First-principles data

AlGa₄P₃As₂ (No. 160), (11-20) face, d_slab = 5.9 Å
functional: hybrid DFT (HSE06)
E_vac − E_CBM: 4.76 eV

KNCO (No. 160), (11-20) face, d_slab = 6.2 Å
functional: r2SCAN+rVV10
E_vac − E_CBM: 0.88 eV

Bi₄Ga₄CdS (No. 160), (010) face, d_slab = 8.9 Å
functional: DFT (PBEsol)
E_vac − E_CBM: 3.86 eV

Cs2AgAuTe2 (P-6m2), (11-20) surface, 4.7 Å film
functional: hybrid DFT (HSE06)
E_vac − E_CBM: 1.61 eV

Pt₂SSe₃, 2D form
functional: hybrid DFT (HSE06)
E_vac − E_CBM: 4.21 eV

HgMgSe₂ (No. 33), (100) face, d_slab = 7.4 Å
functional: DFT (r2SCAN)
E_vac − E_CBM: 4.20 eV

Sn₄TeS₇ (No. 156), 2D form, layer number N = 1
functional: DFT-LDA
remark: doubtful
E_vac − E_CBM: 5.64 eV

InGa2AsSb2 (Imm2), (100) surface, 8.6 Å film
functional: PBEsol+D3(BJ)
E_vac − E_CBM: 3.94 eV